The reaction Si-C + HCl → Si-Cl + H-C of one molecule with one Si-C bond in hydrogenated amorphous SiC with 42 atomic percent hydrogen (simulated as Si40C44H60) (at one 1.9 Å bond picked for a low transition state, with the attacked Si bonded to 4 C, and the leaving C to 4 Si at angles of 84°, 104° and 136° to the bond, with the molecule beside it, before it reacts) was studied in r2SCAN+rVV10 (remark: the glass is a bond-switching model), where its distance from the attacked Si to the leaving C equals 1.90 Å, its distance from the attacked Si to the molecule's Cl equals 3.63 Å, its distance from the molecule's Cl to the transferred H equals 1.36 Å and its distance from the leaving C to the transferred H equals 3.17 Å. Within r2SCAN+rVV10, the reaction Si-C + HBr → Si-Br + H-C of one molecule with one Si-C bond in H-free amorphous silicon oxycarbide with 9 at.% C (Si42C10O64 model) (FS, typical bond of 1.89 Å, Si bonded to 2 O and 2 C, leaving C to 4 Si at 82°, 112° and 120° to it) (remark: the glass is a bond-switching model) is found to have a distance from the attacked Si to the leaving C of 2.97 Å, a distance from the attacked Si to the molecule's Br of 2.29 Å, a distance from the molecule's Br to the transferred H of 2.85 Å and a distance from the leaving C to the transferred H of 1.10 Å.